Formula, Space group, Case, Method, Result
ScSbO4(100) surface, Cmmm, -, r²SCAN, IP 7.72 eV
Li2BaSiTe4, I-42m, "temperature: 300, bands: hse06, doping: 19", "Boltzmann transport with scattering in proportion to the density of states (r2SCAN's bands fitted to HSE06's, with spin-orbit coupling)", "Seebeck coefficient at 300 K and an electron concentration of 10¹⁹ cm⁻³ (scattering rate proportional to the DOS) -129 μV/K; S (p = 10¹⁹ cm⁻³, T = 300 K, 1/τ ∝ DOS) 175 μV/K"